DFT results

formula, case, method, result
gaseous C2F2, name: difluoroacetylene, ωB97M-V//ωB97X-D3(BJ), carbon 2p content of the orbital vacated by vertical electron removal 69 %; fluorine 2p content of the orbital vacated by vertical electron removal 24 %; weight of the vertical-ionisation hole orbital outside the span of the occupied free-atom shells 7 %; hole-orbital RMS radius (vertical ionisation) 1.3 angstrom
gaseous HfCl3(acac), name: (acetylacetonato)trichlorohafnium, ωB97M-V//ωB97X-D3(BJ), carbon 2p content of the orbital vacated by vertical electron removal 61 %; oxygen 2p content of the orbital vacated by vertical electron removal 29 %; chlorine 3p content of the orbital vacated by vertical electron removal 4 %; hole-orbital RMS radius (vertical ionisation) 1.9 angstrom
gaseous AlMe2(CF3), name: dimethyl(trifluoromethyl)aluminium, ωB97M-V//ωB97X-D3(BJ), carbon 2p content of the orbital vacated by vertical electron removal 61 %; fluorine 2p content of the orbital vacated by vertical electron removal 13 %; aluminum 3p content of the orbital vacated by vertical electron removal 10 %; carbon 2s content of the orbital vacated by vertical electron removal 7 %; hydrogen 1s content of the orbital vacated by vertical electron removal 5 %; hole-orbital RMS radius (vertical ionisation) 2.0 angstrom
gaseous SiCpF, name: (cyclopentadienyl)fluorosilicon, ωB97M-V//ωB97X-D3(BJ), carbon 2p content of the orbital vacated by vertical electron removal 57 %; silicon 3p content of the orbital vacated by vertical electron removal 21 %; silicon 3s content of the orbital vacated by vertical electron removal 14 %; fluorine 2p content of the orbital vacated by vertical electron removal 4 %; hole-orbital RMS radius (vertical ionisation) 1.9 angstrom
gaseous ZnH(iPr), name: hydrido(isopropyl)zinc, ωB97M-V//ωB97X-D3(BJ), carbon 2p content of the orbital vacated by vertical electron removal 56 %; hydrogen 1s content of the orbital vacated by vertical electron removal 34 %; weight of the vertical-ionisation hole orbital outside the span of the occupied free-atom shells 4 %; hole-orbital RMS radius (vertical ionisation) 1.9 angstrom
gaseous InF3(C2H4), name: (ethylene)trifluoroindium, ωB97M-V//ωB97X-D3(BJ), carbon 2p content of the orbital vacated by vertical electron removal 65 %; fluorine 2p content of the orbital vacated by vertical electron removal 31 %; hole-orbital RMS radius (vertical ionisation) 2.0 angstrom
gaseous GeCp2, name: bis(cyclopentadienyl)germanium, ωB97M-V//ωB97X-D3(BJ), carbon 2p content of the orbital vacated by vertical electron removal 98 %; hole-orbital RMS radius (vertical ionisation) 2.7 angstrom
gaseous Si(vinyl)F3, name: trifluoro(vinyl)silane, ωB97M-V//ωB97X-D3(BJ), carbon 2p content of the orbital vacated by vertical electron removal 93 %; hole-orbital RMS radius (vertical ionisation) 1.3 angstrom